Simulation summary

r²SCAN predicts that the (100) facet of tetragonal CaRuB in P4/nmm (9.9 Å thick layer) has a vacuum work function of 3.52 eV.